## Pt3CuZn4 (space group Cmcm)
DFT (r2SCAN) results
DOS within ~0.4 eV of E_F: 0.246 states/eV per atom

## La₂NiSn (space group Pnma)
SevenNet-0 (machine-learned potential) results
remark: doubtful: it relaxed to a cell whose proportions differ from the given one's by over 8%
compression modulus: 45 GPa

## AuCuNiSn₂ (space group P3m1)
DFT-PBEsol results
ρ_calc: 10.65 g/cc
average nearest-neighbor distance ⟨d_NN⟩: 2.563 angstrom
a: 4.371 angstrom
lattice parameter c: 5.247 angstrom
average of the 11 shortest interatomic distances from the Ni site: 2.721 angstrom

## GeN₂Ti₃ (space group P6₃/mmc)
DFT (r2SCAN) results
DOS within ~0.4 eV of E_F: 0.439 states/eV per atom